Simulation summary

r2SCAN meta-GGA gives an additional O atom in a-Ta2N (single supercell, highest TS on the easiest percolation path, d(Ta) = 1.92, 1.97, 2.03 Å) (remark: a learned potential made the glass) an imaginary vibrational frequency of O in the fixed host (lowest of three modes) of 140 cm⁻¹, a median of the three oxygen vibration frequencies in the frozen-host approximation of 485 cm-1 and a highest of the three O vibrational frequencies with host atoms fixed of 789 cm-1.